1. cubic GaP [No. 216], substitutional Si on the P site at the P-core 90° Shockley partial, Burgers vector 1/6⟨112⟩, line along ⟨110⟩, glide plane (111), core structure: glide set, with the double-period reconstruction, one defect per 15.4 Å of line: DFT (r2SCAN) nearest-neighbor distance of Si in bulk, q = -1 2.35 Å, Löwdin charge of Si in the bulk, charge state -1 -0.08 e
2. InP [F-43m], Si on P's site at the P core of the perfect 60° dislocation, Burgers vector 1/2⟨110⟩, line along ⟨110⟩, glide plane (111), core structure: glide set, with a 5/7 ring and a single period, one defect per 16.7 Å of line: DFT (r2SCAN) shortest bond length of Si at the dislocation core in the +1 charge state 2.22 Å, Löwdin atomic charge of Si at the dislocation core (defect charge state +1) 0.06 e, separation between the most favourable binding site and the centre of the dislocation core in charge state +1 1.0 Å, excess Voronoi volume of its most stable site in the clean dislocation core, for charge state +1 1.0 %